crystal & case & theory & remark & band position with Morse anharmonic correction [cm⁻¹] \\
\hline
Q³ α-cristobalite SiO2(101) surface (4.9 SiOH nm⁻²) & band of the O-H stretch of weakly hydrogen-bonded OH bonded to Si (the lower in wavenumber of 2 such; 3 modes per cell) at the reacting site before the step O-H* + Hf(OiPr)4 → O-Hf(OiPr)3* + iPrOH, 1.6 nm² surface cell & r2SCAN+rVV10 & such values missed their lab check in r2SCAN+rVV10; rough for a hydrogen-bonded group & 3498 \\